{"formula": "hafnium zirconium oxide (HfZrO4)", "sg": "Pc, #7", "case": "F–La defect pair (F_O–La_Zr), ferroelectric orthorhombic phase with alternating (001) planes of Hf and Zr, q = -1, S = 1/2, at the O site neighboring 1 Hf and 2 Zr at 2.11 Å on average, near-C1 symmetry", "xc": "PBEsol on HSE06 geometries", "remark": "this charge is never the stable one", "net spin on all the F atoms [electrons]": 0.02, "net spin on all the Hf atoms [electrons]": 0.13, "net spin on all the La atoms [electrons]": 0.00, "net spin on all the O atoms [electrons]": 0.30, "net spin on all the Zr atoms [electrons]": 0.55}